Simulation summary

| crystal | space group | case | theory | remark | E$_f$ [eV] |
|---|---|---|---|---|---|
| Ge$_7$Si$_3$ | No. 8 | neutral V$_{Si}$ center (site 1 of 2), supercell size: 30 atoms, chemical potential limit: Ge-rich | LAK | doubtful: it includes the strain energy of another functional's geometry | 3.18 |
| pyrite-type platinum dibismuthide | - | neutral V$_{Pt}$ center, supercell size: 24 atoms, chemical potential limit: Bi-rich | PET-OMat-S (machine-learned potential) | - | 0.76 |
| Zr$_4$Al$_2$CN | No. 164 | neutral V$_{N}$ center, 32-atom host supercell, chemical potentials taken from the elemental phases | rev-vdW-DF2 | doubtful: it includes the strain energy of another functional's geometry | 4.87 |
| t-selenium | - | neutral H$_{i}$ center, (0001) biaxial strain ε = +3%, 27-atom cell, relative to the pure elements | rVV10 | - | 0.87 |
| ReAg$_2$Cl$_6$ | No. 148 | neutral V$_{Re}$ center, 36-atom host supercell, chemical potentials taken from the elemental phases | DFT-PBEsol | not the ground state; doubtful: it includes the strain energy of another functional's geometry | 1.30 |
| ditungsten boride | No. 140 | neutral N$_{i}$ center, in-plane strain: -2% biaxial, plane: (001), cell size: 24 atoms, μ_B at the B-rich limit | DFT-r2SCAN | - | 2.79 |
| CsCl-type MgRh | Pm-3m | neutral B interstitial, 32-atom cell, Mg-rich | DFT-PBEsol | doubtful: it includes the strain energy of another functional's geometry | -0.37 |
| InAl$_3$O$_6$ | No. 146 | neutral Al$_{In}$ center, 40-atom host supercell, chemical potentials taken from the elemental phases | DFT-PBE | - | -3.39 |
| InCuGa$_2$O$_4$ | No. 187 | neutral V$_{O}$ center (next to 3 Ga and 1 In), 32-atom host supercell, chemical potentials taken from the elemental phases | DFT-PBE | doubtful: it includes the strain energy of another functional's geometry | 4.11 |
| Mg$_2$TiGeO$_6$ | No. 146 | neutral Mg$_{Ge}$ center, 40-atom host supercell, chemical potentials taken from the elemental phases | SevenNet-l3i5 (machine-learned potential) | - | 1.16 |
| WSiC$_2$ | No. 156 | neutral Si$_{W}$ center (site 2 of 2), (0001) biaxial strain ε = -0.5% (indexed on the ordered crystal's axes), 32 atoms per cell, elemental reference states | MACE-MPA-0 (machine-learned potential) | - | -0.05 |
| Al$_3$PAs$_2$ | No. 44 | neutral As$_{P}$ center, 30-atom host supercell, chemical potentials taken from the elemental phases | DFT-r2SCAN | - | 0.23 |
| ZrSi$_5$N$_8$ | No. 82 | neutral O$_{i}$ center, 28-atom host supercell, chemical potentials taken from the elemental phases | r²SCAN+rVV10 | doubtful: it includes the strain energy of another functional's geometry | -0.13 |
| Pt$_3$PdGe$_2$Si$_2$ | No. 6 | neutral V$_{Ge}$ center (next to 1 Pd, 5 Pt and 2 Si), 32-atom host supercell, chemical potentials taken from the elemental phases | SevenNet-l3i5 (machine-learned potential) | - | 1.06 |
| TaW$_2$Si$_6$ | No. 12 | neutral V$_{Si}$ center (next to 5 Si and 5 W), 27-atom host supercell, chemical potentials taken from the elemental phases | r²SCAN+SOC | doubtful: it includes the strain energy of another functional's geometry | 2.71 |
| CuAlTe2 | P-3m1 | neutral Cu-on-Te antisite, 36-atom cell, from the pure elements | PET-OMat-S (machine-learned potential) | - | 0.49 |
| SiGe | Pm | neutral O interstitial, 32-atom cell, Ge-rich | MACE-MPA-0 (machine-learned potential) | - | -1.97 |
| Al$_2$Cu | No. 164 | neutral H$_{i}$ center, +2% biaxial strain in the (0001) plane (cubic {111}), 27-atom supercell, Al-rich conditions | SevenNet-l3i5 (machine-learned potential) | - | 0.58 |
| HfWO$_5$ | No. 6 | neutral V$_{O}$ center (site 3 of 5), 28-atom host supercell, chemical potentials taken from the elemental phases | DFT-PBEsol | - | 4.58 |
| WMoS$_4$ | No. 160 | neutral V$_{S}$ center (site 3 of 4), 24-atom host supercell, chemical potentials taken from the elemental phases | rev-vdW-DF2 | doubtful: it includes the strain energy of another functional's geometry | 3.51 |
| In$_2$GaAlP$_4$ | No. 160 | neutral Ga$_{Al}$ center, 32-atom host supercell, chemical potentials taken from the elemental phases | DFT-r2SCAN | - | 0.49 |
| zinc-blende InP | F-43m | neutral In interstitial, 32-atom cell, P-rich | r²SCAN+D4 | doubtful: it includes the strain energy of another functional's geometry | 4.84 |
| CoNi2Si6 | C2/m | neutral Si-on-Co antisite, 36-atom cell, from the pure elements | DFT-r2SCAN | - | 4.33 |
| Ga2NbSbO8 | Cm | neutral O vacancy (site 8 of 8), 36-atom cell, from the pure elements | DFT (LDA) | doubtful: it includes the strain energy of another functional's geometry | 5.70 |